Computed values

regular Si-Si bond with added H near the interface of SiO2 on relaxed Si0.25Ge0.75(001), 0.7 Å from interface 2 on the Si0.25Ge0.75 side; HISS (remark: one site in one model; shallow levels aren't counted; the passivant doesn't stay bonded at the defect; the defect moves or rebonds away from this site; its rebonding leaves an atom further out short of a bond); thermodynamically stable charge state for EF at the Si0.25Ge0.75 valence band maximum: 1 e; stable charge state for the Fermi level at the Si0.25Ge0.75 conduction band minimum: -1 e
alpha-AlF3, selenium dopant on a fluorine site (SeF); HSE (remark: an unsure finite-size correction; the carriers may be the host's own; a charge may not be stable; the host's gap may be too narrow; not checked against measurements); transition level (+4/+5) above Ev: 0.68 eV; transition level (+4/+5) below Ec: 9.87 eV
hydrogenated amorphous silicon, with 10% H (modelled as H12Si108), reaction Si-H + H2S → Si-SH + H2 of one molecule with one Si-H bond, at one 1.5 Å bond picked as typical, with the attacked Si bonded to 1 H and 3 Si, and the leaving H to 1 Si; r2SCAN+rVV10 (remark: not checked against measurements; a learned potential made the glass; other bonds change too; some cells of the glass have a lower form); relative energy ΔE of the reactant complex (free gas + empty glass = 0): -0.33 eV
wurtzite AlN in P6_3mc, #186, beryllium dopant on an aluminum site neighboring a titanium dopant on an aluminum site (BeAl–TiAl), charge +1, spin 1/2, about Cs symmetry, nucleus: Al with 4 N at 1.87 to 1.90 Å, 1.89 Å from the atom with the most spin, mean of 2 alike; PBEsol on HSE06 geometries (remark: the isotropic part lacks core polarization); isotropic hyperfine parameter a for ²⁷Al: -21.6 MHz; ²⁷Al dipolar hyperfine coupling b (A∥ = a_iso + 2b): 0.78 MHz
P migration (outward) at IrSi(011) (Si termination), b < a < c, 1.3 × 10¹⁴ cm⁻² P, initial state the most stable site at 2.15–4.3 Å, final state the most stable site up to 2.15 Å deep; RPBE + harmonic transition-state theory on rescaled rev-vdW-DF2 geometries and vibrations (remark: not checked against measurements; a whole plane shifted sideways, so it may depend on the slab's size; the saddle leads to a state with a displaced host atom); log₁₀ k (T = 200 °C, k in s⁻¹): 3.7; log₁₀ k (T = 300 °C, k in s⁻¹): 5.3; log₁₀ k (T = 400 °C, k in s⁻¹): 6.5
one N2 molecule on free-standing graphene containing a divacancy with 4 N atoms substituted at its rim; HSE06-D3(BJ) on r2SCAN+rVV10 geometries (remark: r2SCAN+rVV10 missed its lab check on the few such cases measured; one such state, which may not be the lowest); relative energy of the dissociated chemisorbed state (free-gas reference): 5.26 eV
XeF2 adsorbed on bare bixbyite-structured In2O3(111), coverage 0.56 per nm², reacted: split into XeF (on O) and F (on In), 1 Xe-F bond opened; RPBE-D3//r2SCAN+rVV10 (remark: not checked against measurements; other products may be lower); reactive adsorption energy from the gas (negative if exothermic): -1.73 eV
the reaction Rh(acac)(CO)2* → Rh(acac)(CO)* + CO* on Rh(111) precovered with 6.4 CH3 per nm², 1.57 nm² cell, acac: acetylacetonate; r2SCAN+rVV10//rev-vdW-DF2 (remark: the same calculation in rev-vdW-DF2 missed its lab check on clean surfaces' barriers; any barrier to entering the layer is left out; the slab's lower magnetic state isn't used); transition-state energy referenced to the vapor-phase reactant: -2.70 eV
reactant complex of the gas-phase abstraction MoH2(EtCp)2 + OH → MoH(EtCp)2 + H2O, doublet state; ωB97X-D3(BJ); ΔS with respect to the free reactants at 298 K and 1 bar: -136.9 J/(mol K); r(Mo–O) for the extra bond linking the two reactants: 2.01 Å; Mayer bond order of the additional Mo–O bond between the two reactants: 0.92; sum of Hirshfeld charges on the atoms of the first reactant: 0.25 e; net spin population (α − β) on the first reactant moiety: 0.99
extra O atom at an interstitial site near the amorphous HfO2/amorphous InGaZnO4 interface, 0.7 Å inward from interface 1 in amorphous InGaZnO4, bonded to 1 In + 1 O at q = +1 and to 1 Ga + 1 In + 1 Zn at q = -2; HSE (remark: one site in one model; the defect moves or rebonds away from this site; its depth differs with its charge); net magnetic moment (spin only) in charge state -1: 1 Bohr magnetons; d(O–Ga), shortest bond of the O atom, q = -1: 1.924 Å; IAO atomic charge of O for the defect in charge state -1: -0.55 e; maximum on-site spin moment from Hirshfeld partitioning, on O, charge state -1: 0.65 Bohr magnetons
the reaction PH3* → PH2* + H* on Si-terminated hexagonal MoSi2(10-11); harmonic transition-state theory on optB88-vdW//rev-vdW-DF2 (remark: the same calculation in rev-vdW-DF2 missed its lab check on barriers); decadic logarithm of the forward rate coefficient in s⁻¹ at 200 °C: 8.6; decadic logarithm of the forward rate coefficient in s⁻¹ at 300 °C: 9.3; decadic logarithm of the forward rate coefficient in s⁻¹ at 400 °C: 9.9; log10 of the probability of reaction per surface impingement from the gas at 300 °C: -0.2
bare TiN(100) facet, reaction NH3 → NH2* + H* (dissociative adsorption), 1.16 nm² supercell; r2SCAN+rVV10 (remark: this method missed its lab check on barriers; its electronic state is in doubt); activation energy from the adsorbed state: 1.04 eV; ΔE‡ measured from the infinitely separated reactants: 0.11 eV; reverse activation energy: 0.08 eV
hydroxyl-terminated monoclinic HfO2(-111) with 2.3 terminal and 2.3 bridged OH per nm², band of the bend of OH bonded to Hf and In (the higher in wavenumber of 2 such; one mode per cell) at the reacting site after the step O-H* + InMe3 → O-InMe2* + CH4, 1.3 nm² surface cell; r2SCAN+rVV10 (remark: such values missed their lab check in r2SCAN+rVV10; noisy force constants; the product may have lower forms); harmonic frequency: 944 cm^-1; harmonic band position after H → D exchange: 707 cm^-1
GaSb (F-43m) with a substitutional tellurium concentration of 1.1×10²¹ cm⁻³ (6.25% of the antimony sublattice), periodically repeated neutral impurity, at the pure host's r2SCAN+rVV10 lattice constants, SOC not included; LAK on r2SCAN geometries (remark: not checked against measurements; the sampled k-points may miss some valleys); EF relative to the CB edge: 0.604 eV
reaction Ti(N(CH3)2)3(Cp)* → Ti(CH3NCH2)(N(CH3)2)2(Cp)* + H* on Si-terminated C54-TiSi2(111) precovered with 8.8 Si per nm², supercell area of 1.82 nm²; RPBE//rev-vdW-DF2 (remark: the barrier may be too high, as the path starts above the reactants' lowest state; the search may have missed a lower arrangement of the layer); transition-state energy referenced to the vapor-phase reactant: 1.23 eV; ΔETS relative to the clean surface (gas-phase reference for both): -0.55 eV
MgF2 in P42/mnm, rutile-type structure, in shear on (001) along [010], other stresses relaxed; r²SCAN; relative volume change at 1.4% shear strain: 0.0 %; relative volume change at 3.5% shear strain: 0.0 %; relative volume change at 7% shear strain: 0.0 %; relative volume change at 10.5% shear strain: 0.0 %; relative volume change at 14% shear strain: -0.2 %; relative volume change at 17.5% shear strain: -0.5 %